Calculated properties

Q: What does MACE-MPA-0 (machine-learned potential) give for ZrW3O8 (space group Cm) (remark: doubtful: it relaxed to a cell whose proportions differ from the given one's by over 8%)?
A: The arithmetic mean of the Voigt and Reuss shear moduli is 33.79 GPa, the E_Hill is 93.28 GPa, the Voigt-Reuss-Hill Poisson ratio ν_VRH is 0.380, the longitudinal sound velocity v_l (polycrystalline) is 4.919 km/s, the polycrystalline shear wave velocity is 2.164 km/s and the θ_D^el is 296.4 K.

Q: What does PET-MAD-S 1.6+D3(BJ) (machine-learned potential) give for SrSnV2O8 (space group No. 164)?
A: The arithmetic mean of the Voigt and Reuss shear moduli is 22.56 GPa, the E_Hill is 61.59 GPa, the Voigt-Reuss-Hill Poisson ratio ν_VRH is 0.365, the longitudinal sound velocity v_l (polycrystalline) is 5.186 km/s, the polycrystalline shear wave velocity is 2.389 km/s and the θ_D^el is 323.0 K.

Task: estimate the MACE-MPA-0 (machine-learned potential) result for HfCo4Ge6 (space group No. 121).
Answer: arithmetic mean of the Voigt and Reuss shear moduli 62.38 GPa, E_Hill 163.8 GPa, elastic constant C11 250.6 GPa, elastic constant C12 84.11 GPa, elastic constant C13 99.23 GPa and elastic constant C33 247.1 GPa

Q: What does MACE-MPA-0 (machine-learned potential) give for IrNi2Si4 (space group No. 166)?
A: The arithmetic mean of the Voigt and Reuss shear moduli is 51.58 GPa, the E_Hill is 140.9 GPa, the elastic constant C11 is 214.6 GPa, the elastic constant C12 is 163.1 GPa, the elastic constant C13 is 123.7 GPa and the elastic constant C33 is 343.0 GPa.

Q: What does MACE-MPA-0 (machine-learned potential) give for Ta3NbO5 (space group No. 8) (remark: doubtful: it relaxed to a cell whose proportions differ from the given one's by over 8%)?
A: The arithmetic mean of the Voigt and Reuss shear moduli is 64.29 GPa, the E_Hill is 176.3 GPa, the Voigt-Reuss-Hill Poisson ratio ν_VRH is 0.371, the longitudinal sound velocity v_l (polycrystalline) is 5.322 km/s, the polycrystalline shear wave velocity is 2.412 km/s and the θ_D^el is 354.1 K.

Q: What does GGA-PBEsol give for Mg6SnO8 (space group No. 225)?
A: The arithmetic mean of the Voigt and Reuss shear moduli is 94.88 GPa, the E_Hill is 230.1 GPa, the elastic constant C11 is 229.2 GPa, the elastic constant C12 is 85.62 GPa and the elastic constant C44 is 114.3 GPa.

Q: What does LDA give for Ga4As3P (space group No. 215)?
A: The arithmetic mean of the Voigt and Reuss shear moduli is 46.64 GPa, the E_Hill is 117.2 GPa, the elastic constant C11 is 123.6 GPa, the elastic constant C12 is 58.53 GPa and the elastic constant C44 is 59.36 GPa.

Q: What does PET-OMat-S (machine-learned potential) give for Sr4Ir4Ga2SiGe (space group No. 107)?
A: The arithmetic mean of the Voigt and Reuss shear moduli is 32.02 GPa, the E_Hill is 76.15 GPa, the elastic constant C11 is 146.9 GPa, the elastic constant C12 is 31.51 GPa, the elastic constant C13 is 21.62 GPa and the elastic constant C33 is 29.94 GPa.

Task: estimate the MACE-MPA-0+D3(BJ) (machine-learned potential) result for Na3Ba3As2Bi (space group No. 189).
Answer: arithmetic mean of the Voigt and Reuss shear moduli 19.01 GPa, E_Hill 45.96 GPa, elastic constant C11 42.96 GPa, elastic constant C12 11.49 GPa, elastic constant C13 17.85 GPa and elastic constant C33 62.57 GPa

Q: What does r²SCAN give for MgSc2HfO6 (space group No. 146)?
A: The arithmetic mean of the Voigt and Reuss shear moduli is 86.14 GPa, the E_Hill is 222.3 GPa, the elastic constant C11 is 317.7 GPa, the elastic constant C12 is 147.0 GPa and the elastic constant C13 is 105.0 GPa.

Task: estimate the PET-OMat-S (machine-learned potential) result for Nb3Se4 (space group No. 176).
Answer: arithmetic mean of the Voigt and Reuss shear moduli 42.58 GPa, E_Hill 107.1 GPa, elastic constant C11 111.2 GPa, elastic constant C12 41.02 GPa, elastic constant C13 54.49 GPa and elastic constant C33 152.0 GPa

Q: What does EAM (force field) give for Co2Pd2Ni3 (space group No. 160)?
A: The arithmetic mean of the Voigt and Reuss shear moduli is 59.81 GPa, the E_Hill is 159.8 GPa, the elastic constant C11 is 258.0 GPa, the elastic constant C12 is 121.0 GPa, the elastic constant C13 is 104.8 GPa and the elastic constant C33 is 281.2 GPa.

Q: What does MACE-MPA-0 (machine-learned potential) give for Ti2Co3Al (space group No. 123)?
A: The arithmetic mean of the Voigt and Reuss shear moduli is 66.15 GPa, the E_Hill is 175.5 GPa, the elastic constant C11 is 227.8 GPa, the elastic constant C12 is 157.2 GPa, the elastic constant C13 is 129.8 GPa and the elastic constant C33 is 229.8 GPa.

Q: What does SevenNet-0 (machine-learned potential) give for YTaBi2O8 (space group No. 44)?
A: The arithmetic mean of the Voigt and Reuss shear moduli is 51.92 GPa, the E_Hill is 136.9 GPa, the highest phonon frequency at q = 0 for the cell used in the calculation is 719.1 cm^-1, the Voigt-Reuss-Hill Poisson ratio ν_VRH is 0.319, the longitudinal sound velocity v_l (polycrystalline) is 5.046 km/s and the polycrystalline shear wave velocity is 2.604 km/s.

Q: What does MACE-MPA-0 (machine-learned potential) give for LiTiIrSi (space group No. 216)?
A: The arithmetic mean of the Voigt and Reuss shear moduli is 86.37 GPa, the E_Hill is 227.3 GPa, the elastic constant C11 is 280.3 GPa, the elastic constant C12 is 168.6 GPa, the elastic constant C44 is 115.7 GPa and the Voigt-Reuss-Hill Poisson ratio ν_VRH is 0.316.

Task: estimate the MACE-MPA-0 (machine-learned potential) result for HgBe6Te7 (space group No. 119).
Answer: arithmetic mean of the Voigt and Reuss shear moduli 31.05 GPa, E_Hill 79.49 GPa, elastic constant C11 110.8 GPa, elastic constant C12 23.95 GPa, elastic constant C13 46.18 GPa and elastic constant C33 87.67 GPa